Within MACE-MPA-0 (machine-learned potential), Al3Pt2U in P6/mmm (remark: not the ground state) is found to have an isotropic shear modulus μ (Hill approximation) of 68.10 GPa, an aggregate Young's modulus Y (VRH) of 175.6 GPa, an elastic constant C11 of 213.3 GPa, an elastic constant C12 of 88.74 GPa, an elastic constant C13 of 98.33 GPa and an elastic constant C33 of 260.4 GPa.
Al2CoDy in Cmcm was studied in MACE-MPA-0 (machine-learned potential), where its isotropic shear modulus μ (Hill approximation) equals 50.53 GPa, its aggregate Young's modulus Y (VRH) equals 125.9 GPa, its Poisson's ratio from the Hill-averaged bulk and shear moduli equals 0.245, its isotropic aggregate VP equals 4.793 km s⁻¹, its vt (polycrystal) equals 2.784 km s⁻¹ and its θD from the mean sound velocity equals 354.0 K.
Within r²SCAN+rVV10, RhSBr in P3m1 is found to have an isotropic shear modulus μ (Hill approximation) of 21.00 GPa, an aggregate Young's modulus Y (VRH) of 53.78 GPa, an elastic constant C11 of 135.5 GPa, an elastic constant C12 of 36.86 GPa and an elastic constant C13 of 19.75 GPa.
Within SevenNet-0 (machine-learned potential), PdWZr6 in I4/mmm (lattice fixed to that of Nb6WPd) is found to have an isotropic shear modulus μ (Hill approximation) of 17.69 GPa, an aggregate Young's modulus Y (VRH) of 51.64 GPa, an elastic constant C11 of 257.0 GPa, an elastic constant C12 of 186.4 GPa, an elastic constant C13 of 194.2 GPa and an elastic constant C33 of 258.6 GPa.
Within DFT (r2SCAN), Zn3MgS2Se2 in Pmm2 is found to have an isotropic shear modulus μ (Hill approximation) of 27.95 GPa, an aggregate Young's modulus Y (VRH) of 73.57 GPa, a Poisson's ratio from the Hill-averaged bulk and shear moduli of 0.316, an isotropic aggregate VP of 4.979 km s⁻¹ and a vt (polycrystal) of 2.582 km s⁻¹.
Within PET-OMAD-S (machine-learned potential), Bi3La4Te in P2/c (remark: doubtful: it relaxed to a cell whose proportions differ from the given one's by over 8%) is found to have an isotropic shear modulus μ (Hill approximation) of 21.01 GPa, an aggregate Young's modulus Y (VRH) of 54.75 GPa, an ω_max(Γ) of the simulation cell of 122.5 cm-1, a configurational energy (I4/mmm ordering taken as zero) of -2.711 meV/atom, a Poisson's ratio from the Hill-averaged bulk and shear moduli of 0.303 and an isotropic aggregate VP of 3.091 km s⁻¹.
Within DFT (PBEsol), Nb6MnMg in Pm-3 (on the lattice of Nb6MnAl) is found to have an isotropic shear modulus μ (Hill approximation) of 64.01 GPa, an aggregate Young's modulus Y (VRH) of 172.5 GPa, an elastic constant C11 of 346.2 GPa, an elastic constant C12 of 110.0 GPa, an elastic constant C44 of 41.40 GPa and a Poisson's ratio from the Hill-averaged bulk and shear moduli of 0.348.
MgVCo4Ga2 in P4/mmm was studied in MACE-MPA-0 (machine-learned potential), where its isotropic shear modulus μ (Hill approximation) equals 74.84 GPa, its aggregate Young's modulus Y (VRH) equals 195.1 GPa, its elastic constant C11 equals 298.7 GPa, its elastic constant C12 equals 63.43 GPa, its elastic constant C13 equals 139.2 GPa and its elastic constant C33 equals 206.7 GPa.
LaO2 in C2/m was studied in DFT (PBEsol), where its isotropic shear modulus μ (Hill approximation) equals 54.50 GPa, its aggregate Young's modulus Y (VRH) equals 143.6 GPa, its Poisson's ratio from the Hill-averaged bulk and shear moduli equals 0.318, its isotropic aggregate VP equals 5.698 km s⁻¹ and its vt (polycrystal) equals 2.946 km s⁻¹.
Cd5S3SeTe in R3m was studied in SevenNet-l3i5 (machine-learned potential), where its isotropic shear modulus μ (Hill approximation) equals 23.94 GPa, its aggregate Young's modulus Y (VRH) equals 63.84 GPa, its elastic constant C11 equals 93.41 GPa, its elastic constant C12 equals 49.26 GPa, its elastic constant C13 equals 47.81 GPa and its elastic constant C33 equals 97.65 GPa.
PbTi2N in R-3m was studied in PET-MAD-S 1.6 (machine-learned potential), where its isotropic shear modulus μ (Hill approximation) equals 45.54 GPa, its aggregate Young's modulus Y (VRH) equals 120.2 GPa, its elastic constant C11 equals 190.1 GPa, its elastic constant C12 equals 107.2 GPa, its elastic constant C13 equals 60.84 GPa and its elastic constant C33 equals 172.0 GPa.
Within PET-OMat-S (machine-learned potential), CsBiSe2 in R-3m is found to have an isotropic shear modulus μ (Hill approximation) of 14.94 GPa, an aggregate Young's modulus Y (VRH) of 38.51 GPa, an elastic constant C11 of 53.62 GPa, an elastic constant C12 of 14.20 GPa, an elastic constant C13 of 21.95 GPa and an elastic constant C33 of 50.27 GPa.
Within hybrid DFT (HSE06), CrTlCs2F6 in Fm-3m is found to have an isotropic shear modulus μ (Hill approximation) of 13.33 GPa, an aggregate Young's modulus Y (VRH) of 35.54 GPa, an elastic constant C11 of 63.39 GPa, an elastic constant C12 of 21.38 GPa, an elastic constant C44 of 9.76 GPa and a largest local spin magnetic moment μ_spin of 2.592 Bohr magnetons.
alpha-yttrium fluorosulfide in P4/nmm was studied in DFT (PBEsol), where its isotropic shear modulus μ (Hill approximation) equals 61.80 GPa, its aggregate Young's modulus Y (VRH) equals 157.3 GPa, its elastic constant C11 equals 191.8 GPa, its elastic constant C12 equals 77.25 GPa and its elastic constant C13 equals 78.47 GPa.
Within r²SCAN+rVV10, MoSeTe in P3m1 is found to have an isotropic shear modulus μ (Hill approximation) of 25.86 GPa, an aggregate Young's modulus Y (VRH) of 64.54 GPa, an elastic constant C11 of 145.4 GPa, an elastic constant C12 of 5.21 GPa, an elastic constant C13 of 24.50 GPa and an elastic constant C33 of 40.18 GPa.
Within SevenNet-l3i5 (machine-learned potential), zinc telluride in P6422 is found to have an isotropic shear modulus μ (Hill approximation) of 19.59 GPa, an aggregate Young's modulus Y (VRH) of 51.91 GPa, an elastic constant C11 of 73.37 GPa, an elastic constant C12 of 32.25 GPa, an elastic constant C13 of 39.24 GPa and an elastic constant C33 of 76.57 GPa. Experiment gives ZnTe (F-43m) a shear modulus of 23.5 GPa and a Young's modulus of 61.1 GPa.